Simulation summary

Formula, Symmetry, Theory, Result
Cd1 Cu6 Fe2 S12 Sn3, "I-4, No. 82", DFT (r2SCAN), density 4.61 g/cm^3; energy above the convex hull of competing phases 24 meV atom⁻¹; crystal binding energy relative to isolated atoms 3.76 eV atom⁻¹
Te4 V3, "C2/m, No. 12", DFT (r2SCAN), density 6.42 g/cm^3; energy above the convex hull of competing phases 0 meV atom⁻¹; crystal binding energy relative to isolated atoms 3.89 eV atom⁻¹; density of states at the Fermi level 0.60 per eV per atom